Relaxed structures from a DFT study of one impact of a neutral 35 eV Ar atom on a rearranged form of amorphous Al2O3 with F; incident along the normal, aimed at a point 0.1 Å from the middle of the widest gap between the top atoms, on a line that passes 0.39 Å from Al 1.4 Å below the top and 1.55 Å from O 0.9 Å below the top

They can include metastable forms, forms that only their symmetry keeps from distorting, and reference structures, such as a clean host or a free molecule. Many lattices were held, and may come from another functional. Learned potentials proposed many of the starting structures, and made any amorphous part.

A slab after an impact (72 Al, 16 F, 12 H and 106 O atoms), relaxed in r2SCAN with the first 60 atoms held:
206
Lattice="10.2898 10.699 0 -10.437 10.699 0 0 0 25.4" pbc="T T F"
H 0.559 4.656 2
H 0.485 15.355 2
H -0.83 11.412 2.198
H 9.533 11.412 2.198
H -4.731 10.403 2.731
H 5.632 10.403 2.731
O 0.467 5.129 2.829
O -0.616 10.666 2.761
O 9.748 10.666 2.761
O 0.393 15.828 2.829
H -1.147 6.821 3.071
H -1.221 17.52 3.071
O -5.282 10.394 3.52
O 5.081 10.394 3.52
H -4.587 14.024 3.611
H 5.776 14.024 3.611
O -1.696 6.339 3.703
H -9.363 10.731 3.696
H 1 10.731 3.696
O -1.77 17.038 3.703
O -0.469 2.857 3.856
O -3.055 9.059 3.923
O 7.309 9.059 3.923
O -0.542 13.556 3.856
O -3.043 11.811 4.008
O 7.321 11.811 4.008
O -5.227 13.43 4.013
O 5.137 13.43 4.013
O 2.407 3.369 4.13
Al -0.915 4.684 4.081
Al 1.776 5.05 4.104
O 2.843 6.349 4.106
Al -1.723 10.293 4.097
Al 8.641 10.293 4.097
O 2.334 14.068 4.13
Al -0.988 15.383 4.081
Al 1.702 15.749 4.104
O 2.77 17.048 4.106
O -8.729 11.228 4.281
O 1.634 11.228 4.281
Al 1.059 2.227 4.485
Al 0.985 12.926 4.485
O -2.481 4.029 4.639
Al -4.743 11.76 4.626
Al 5.621 11.76 4.626
O -2.555 14.728 4.639
O -0.754 8.793 4.656
O -0.828 19.492 4.656
Al -1.891 2.212 4.85
Al -4.665 9.097 4.78
Al 5.698 9.097 4.78
Al -1.964 12.911 4.85
Al -2.292 7.673 4.858
Al -2.366 18.371 4.858
O -6.587 9.044 5.201
O 3.776 9.044 5.201
O 0.419 4.942 5.326
Al -6.573 13.875 5.336
Al 3.79 13.875 5.336
O 0.345 15.641 5.326
Al -7.261 7.469 5.333
Al 3.132 7.396 5.427
O -0.996 11.429 5.41
Al 2.936 10.642 5.488
O 9.291 11.419 5.466
O 3.954 12.072 5.489
O -3.956 7.591 5.64
O 6.369 7.613 5.648
O -6.375 12.091 5.609
Al -7.199 10.545 5.922
O -4.445 10.443 5.981
O 5.925 10.432 6.001
Al -3.519 4.127 6.117
Al -0.043 8.311 6.148
Al -3.593 14.765 6.118
O 5.022 14.953 6.145
O 0.744 2.387 6.232
O 0.794 13.044 6.238
O -5.334 14.833 6.24
Al -0.066 19.033 6.169
O -1.28 7.104 6.443
O 1.608 7.687 6.368
O 1.628 18.553 6.426
O 2.697 4.139 6.533
O -2.763 13.234 6.532
O 7.493 13.208 6.51
O -1.322 17.816 6.467
O 2.638 14.865 6.603
O 4.085 6.676 6.717
O -6.236 6.848 6.696
Al 0.284 0.685 6.752
Al 0.952 4.038 6.757
Al 0.175 11.37 6.775
Al 0.886 14.74 6.751
O 1.997 10.72 6.992
O -3.264 16.217 7.043
O -3.123 5.507 7.134
O -8.453 10.936 7.134
O -0.359 9.65 7.222
Al 5.823 6.846 7.282
Al -4.424 6.963 7.304
O -0.42 20.337 7.251
O -6.507 9.481 7.474
Al 3.873 15.799 7.534
Al 3.928 4.945 7.566
Al -1.664 16.561 7.632
Al -1.504 5.9 7.69
Al 5.981 10.116 7.723
Al -7.454 7.837 7.848
Al -4.676 10.202 7.778
O -0.315 15.365 7.917
O -0.279 4.578 7.975
Al 8.084 12.451 7.977
Al 2.01 7.338 8.072
Al -2.316 12.441 8.063
O -0.505 1.338 8.293
O 6.198 8.399 8.304
O -4.061 8.473 8.337
O 7.575 10.77 8.294
O -0.558 12.091 8.251
O -3.23 11.055 8.407
F 4.221 14.089 8.442
F -6.346 13.87 8.475
O 2.516 16.812 8.454
O 2.432 5.698 8.565
O 5.154 5.718 8.691
O -5.176 5.895 8.675
Al -7.535 10.522 8.672
Al 2.594 10.52 8.708
O 4.56 10.738 8.667
O 0.382 7.588 8.814
Al 9.263 9.943 8.778
O 2.82 8.657 8.909
Al -0.285 9.262 8.897
F -2.624 2.917 9.123
O -5.816 11.022 9.087
F -2.334 13.836 9.092
O -7.962 8.803 9.281
O 2.27 12.245 9.447
O -1.921 16.61 9.397
O -1.655 6.006 9.495
O 0.905 10.319 9.577
O -8.173 12.019 9.706
Al -0.628 15.341 9.75
Al -0.492 4.529 9.837
Al 0.419 12.049 9.769
O -1.75 19.213 9.781
Al 0.416 1.216 9.948
Al 3.439 13.472 9.857
O 0.122 20.89 9.9
Al 6.902 8.466 9.976
Al -3.291 8.644 9.967
Al -6.853 13.224 10.016
F 0.505 3.085 10.072
O -1.496 8.698 10.051
F 0.434 13.93 10.053
Al 2.236 16.443 10.135
Al 2.359 5.466 10.335
O 0.486 16.752 10.295
Al -5.275 6.056 10.433
Al 4.878 10.873 10.443
Al 5.031 5.785 10.453
Al -0.339 7.191 10.484
O 3.032 14.983 10.553
O 3.415 4.16 10.688
O 0.655 5.644 10.655
O -3.835 7.117 10.729
Al 2.879 8.422 10.694
O 6.527 10.151 10.697
O 4.761 12.648 10.742
Al -0.469 18.251 10.686
O 6.405 6.999 10.785
Al -5.409 10.832 10.791
O 3.504 6.757 10.889
O -3.752 10.138 10.901
O 3.437 17.571 10.919
Al -2.712 5.692 11.023
Al -7.549 8.525 10.959
O -0.915 11.99 11
Al -2.789 16.338 10.989
O -1.04 1.364 11.104
O 3.672 9.866 11.126
O -5.587 12.592 11.12
O -1.627 4.246 11.219
O -4.289 4.727 11.248
F 1.182 8.126 11.27
O -1.549 15.044 11.29
O -4.267 15.302 11.261
O -6.558 9.771 11.51
F 1.008 18.905 11.525
Al -2.379 11.07 11.609
Al 7.79 11.103 11.628
F -1.46 6.774 11.866
Al 5.662 13.743 11.872
F -1.6 17.588 11.863
Al -1.396 13.448 11.986
Al -4.528 13.693 12.035
Al -1.55 2.755 12.097
O -3.031 12.705 12.114
O 7.097 12.707 12.139
F -1.778 10.034 12.745
F 8.286 9.96 12.718
F -0.455 13.514 13.332
F 4.831 13.922 13.289
F -0.744 2.884 13.526
F -5.136 14.017 13.535
